First-principles data

With r2SCAN and r2SCAN+rVV10, we obtain for InAgGeSe₄ [I-4] (remark: signs depend on the cell's orientation) an ions' part of the Pockels coefficient (r41) of 2.76 pm/V, an ions' part of the Pockels coefficient (r63) of 0.32 pm/V, an ions' part of the Pockels coefficient (r51) of 0.09 pm/V and an ions' part of the Pockels coefficient (r13) of 0.41 pm/V. Calculations on Y2Ag2Se3S [Cm] with DFT-r2SCAN (remark: signs depend on the cell's orientation) yield an ions' part of the Pockels coefficient (r33) of -1.00 pm/V, an ions' part of the Pockels coefficient (r11) of 0.51 pm/V, an ions' part of the Pockels coefficient (r42) of -0.68 pm/V, an ions' part of the Pockels coefficient (r53) of -0.16 pm/V, an ions' part of the Pockels coefficient (r23) of -0.62 pm/V and an ions' part of the Pockels coefficient (r31) of 0.19 pm/V. With DFT-r2SCAN, we obtain for YScO₄ [Cm] (remark: signs depend on the cell's orientation) an ions' part of the Pockels coefficient (r21) of -2.14 pm/V, an ions' part of the Pockels coefficient (r62) of -1.74 pm/V, an ions' part of the Pockels coefficient (r11) of 1.69 pm/V, an ions' part of the Pockels coefficient (r42) of -1.08 pm/V, an ions' part of the Pockels coefficient (r53) of -0.82 pm/V and an ions' part of the Pockels coefficient (r33) of 0.76 pm/V. With DFT-r2SCAN, we obtain for Nb₃Y₁₁O₂₄ [P1] (remark: signs depend on the cell's orientation) an ions' part of the Pockels coefficient (r33) of 2.99 pm/V, an ions' part of the Pockels coefficient (r43) of 2.34 pm/V, an ions' part of the Pockels coefficient (r32) of 2.00 pm/V, an ions' part of the Pockels coefficient (r41) of -1.65 pm/V, an ions' part of the Pockels coefficient (r11) of -1.28 pm/V and an ions' part of the Pockels coefficient (r22) of 1.38 pm/V. Calculations on SrGe₃S₄ [Pm] with DFT-r2SCAN (remark: signs depend on the cell's orientation) yield an ions' part of the Pockels coefficient (r33) of 8.01 pm/V, an ions' part of the Pockels coefficient (r62) of -5.17 pm/V, an ions' part of the Pockels coefficient (r23) of -4.67 pm/V, an ions' part of the Pockels coefficient (r53) of -3.72 pm/V, an ions' part of the Pockels coefficient (r31) of -2.48 pm/V and an ions' part of the Pockels coefficient (r51) of 1.61 pm/V. Calculations on WMoTe4 [Cmm2] with r2SCAN and r2SCAN+rVV10 (remark: signs depend on the cell's orientation) yield an ions' part of the Pockels coefficient (r23) of 0.21 pm/V, an ions' part of the Pockels coefficient (r33) of 0.14 pm/V, an ions' part of the Pockels coefficient (r42) of 0.01 pm/V, an ions' part of the Pockels coefficient (r13) of -0.10 pm/V and an ions' part of the Pockels coefficient (r51) of -0.09 pm/V. Calculations on beryllium hypophosphite (Be(H₂PO₂)₂) [P4₁2₁2] with r2SCAN and r2SCAN+rVV10 (remark: signs depend on the cell's orientation) yield an ions' part of the Pockels coefficient (r41) of 0.04 pm/V. With r2SCAN and r2SCAN+rVV10, we obtain for Hg₂MgTe₃ [Cmc2₁] (remark: signs depend on the cell's orientation) an ions' part of the Pockels coefficient (r33) of -5.07 pm/V, an ions' part of the Pockels coefficient (r23) of 2.54 pm/V, an ions' part of the Pockels coefficient (r51) of 2.10 pm/V, an ions' part of the Pockels coefficient (r42) of 1.56 pm/V and an ions' part of the Pockels coefficient (r13) of 1.57 pm/V.